DFT results

Within PBEsol, benitoite-type BaSi4O9 is found to have a calculated widest gap near the Fermi level of 4.470 eV and a calculated gap between filled and empty levels of 4.470 eV.